| compound | symmetry | system | method | remark | result |
|---|---|---|---|---|---|
| NiSiO3 | C2/c, #15 | temperature: 600 K | r2SCAN+U | - | a-axis lattice thermal conductivity of a single 100 nm grain 2.3 W m-1 K-1; κL along b in a single 100 nm grain 1.9 W m-1 K-1; intragranular κ_lat along the c axis (grain size 100 nm) 4.1 W m-1 K-1 |
| Sc3Si5 | P-62m, #189 | - | r²SCAN | - | ħω_p,a 3.5 eV; plasma energy along the c axis 3.4 eV |
| Y3PO3 | C2/m, #12 | - | r2SCAN+SOC | - | undoped conductivity σ divided by scattering time τ at 900 K 0.00085 ×10¹⁸ per Ω m s |
| Y2O2(O2) | C2/m | - | r²SCAN | - | root-mean-square displacement of Y along one axis at 0 K 0.034 angstrom; root-mean-square displacement of O along one axis at 0 K 0.055 angstrom |
| Sc3GaO6 | R-3 | holes | r2SCAN+SOC | - | highest power factor normalised by the relaxation time at 300 K 16 ×10¹⁰ W/(m K² s); highest power factor normalised by the relaxation time at 600 K 25 ×10¹⁰ W/(m K² s); highest power factor normalised by the relaxation time at 900 K 28 ×10¹⁰ W/(m K² s) |
| Sn3Te4 | R-3m, #166 | - | r2SCAN+rVV10 | - | % change in a per 1% change in cell volume 0.25; % change in c per 1% change in cell volume 0.49 |
| CsMgI3 | P63/mmc, #194 | n-type conduction | r2SCAN+SOC | - | S at carrier concentration 1e+18 cm⁻³ and T = 900 K -617 μV/K; S at carrier concentration 1e+19 cm⁻³ and T = 900 K -420 μV/K; S at carrier concentration 1e+20 cm⁻³ and T = 900 K -230 μV/K; S at carrier concentration 1e+21 cm⁻³ and T = 900 K -84 μV/K |
| Sb2SeS2 | Pnma, #62 | - | HSE06+SOC | - | intrinsic S at T = 600 K (DOS scattering model) 490 μV/K; intrinsic S at T = 900 K (DOS scattering model) 286 μV/K |
| CuCo(PO4)2 | P21/m | - | r2SCAN+U | - | average on-site force constant of Cu 388 N/m; average on-site force constant of Co 251 N/m; average on-site force constant of P 905 N/m; average on-site force constant of O 344 N/m |
| tetragonal YOF | - | - | r²SCAN | - | mean static relative permittivity εs 13.1; average polar optical phonon (POP) energy 62 meV; ⟨ħω_ph⟩ 37 meV |
| AgAlCr4S8 | F-43m | - | r²SCAN | - | silver phonon band centre 100 cm-1; aluminum phonon band centre 306 cm-1; chromium phonon band centre 232 cm-1; sulfur phonon band centre 275 cm-1 |
| Ca4EuO(BO3)3 | Cm, #8 | - | r2SCAN and HSE06 | signs depend on the cell's orientation | piezoelectric polarisation per unit strain, e31 0.45 C m⁻²; piezoelectric polarisation per unit strain, e32 0.53 C m⁻²; piezoelectric polarisation per unit strain, e33 -0.03 C m⁻²; piezoelectric polarisation per unit strain, e35 0.09 C m⁻² |
| Zn4V2O9 | P21, #4 | - | r²SCAN | signs depend on the cell's orientation | ionic contribution to the clamped EO tensor element r61 1.35 pm/V; ionic contribution to the clamped EO tensor element r63 -0.59 pm/V; ionic contribution to the clamped EO tensor element r22 0.79 pm/V; ionic contribution to the clamped EO tensor element r52 -0.48 pm/V; ionic contribution to the clamped EO tensor element r12 0.64 pm/V; ionic contribution to the clamped EO tensor element r41 -0.39 pm/V |
| Ba2S3 | I41md, #109 | n-type conduction | HSE06+SOC | - | S at carrier concentration 1e+18 cm⁻³ and T = 900 K -763 μV/K; S at carrier concentration 1e+19 cm⁻³ and T = 900 K -564 μV/K; S at carrier concentration 1e+20 cm⁻³ and T = 900 K -365 μV/K; S at carrier concentration 1e+21 cm⁻³ and T = 900 K -163 μV/K |
| CdGaPS | R3m, #160 | - | r²SCAN | - | V/N 22.5 A^3/atom |
| Y3Mg3PdCu2 | P-62m, #189 | - | r²SCAN | - | phonon energy ħω below which 50% of the resistivity ρ(77 K) arises 11 meV |
| CaAlAsO | P63mc, #186 | - | r²SCAN | signs depend on the cell's orientation | d31 coefficient for second-harmonic generation -3.08 pm/V; d33 coefficient for second-harmonic generation -2.42 pm/V |
| ordered Mg0.8Cd0.2Se | P3m1, #156 | hole-type charge carriers | r2SCAN+SOC | - | S at carrier concentration 1e+18 cm⁻³ and T = 900 K 583 μV/K; S at carrier concentration 1e+19 cm⁻³ and T = 900 K 388 μV/K; S at carrier concentration 1e+20 cm⁻³ and T = 900 K 213 μV/K; S at carrier concentration 1e+21 cm⁻³ and T = 900 K 80 μV/K |
| V3Te2 | I4/mmm, #139 | - | r2SCAN+rVV10 | - | Fermi-level density of states g(EF) in the presence of SOC 0.45 per eV per atom |
| Sm2NiMnO6 | P21/c | at 600 K | r2SCAN+U | - | a-axis lattice thermal conductivity of a single 100 nm grain 2.6 W m-1 K-1; κL along b in a single 100 nm grain 2.4 W m-1 K-1; intragranular κ_lat along the c axis (grain size 100 nm) 2.8 W m-1 K-1 |
| CaSc2ZrO6 | R3, #146 | - | r²SCAN | - | highest longitudinal piezoelectric constant e 0.86 C m⁻²; longitudinal d_max 4.5 pC/N; largest piezoelectric shear constant d 5.1 pC/N; hydrostatic piezoelectric strain coefficient (magnitude) 3.2 pC/N; largest longitudinal piezoelectric voltage constant 28.0 mV m/N; highest electromechanical coupling constant K² (thickness mode) 2.1 % |
| CaPb3 | Pm-3m | electrons | r2SCAN+SOC | The undoped crystal's own electrons and holes change the coefficient by 10 μV/K or more up to 10²⁰ per cm³ at 300 K, up to 10²¹ at 600 K and up to 10²¹ at 900 K, and the second set's often at heavier doping and lower temperature too. Those values hang on the overlap, and on giving electrons and holes the same relaxation time. r2SCAN can close a real gap. HSE06 gives these bands no gap | S at carrier concentration 1e+18 cm⁻³ and T = 600 K -27 μV/K; S at carrier concentration 1e+19 cm⁻³ and T = 600 K -28 μV/K; S at carrier concentration 1e+20 cm⁻³ and T = 600 K -30 μV/K; S at carrier concentration 1e+21 cm⁻³ and T = 600 K -46 μV/K |
| Ba3HfZr2O9 | P-3m1 | at 600 K | r²SCAN | - | lattice thermal conductivity (kL) 2.5 W m-1 K-1; isotopically pure lattice thermal conductivity 2.5 W m-1 K-1; lattice thermal conductivity including grain-boundary scattering (100 nm grains) 2.3 W m-1 K-1; lattice thermal diffusivity 0.94 mm²/s; CV/V 2.66 MJ/(m³ K); heat-capacity-weighted anharmonic linewidth-to-frequency ratio in percent 7.4 |
| Ag4TiSe4 | I-42m | electrons | r2SCAN+SOC | The undoped crystal's own electrons and holes change the coefficient by 10 μV/K or more up to 10¹⁸ per cm³ at 900 K, and the second set's often at heavier doping and lower temperature too. Those values hang on the gap, and on giving electrons and holes the same relaxation time. r2SCAN usually makes a gap too narrow. HSE06 gives these bands a gap of 1.92 eV | highest power factor normalised by the relaxation time at 300 K 7.0 ×10¹⁰ W/(m K² s); highest power factor normalised by the relaxation time at 600 K 12 ×10¹⁰ W/(m K² s); highest power factor normalised by the relaxation time at 900 K 15 ×10¹⁰ W/(m K² s) |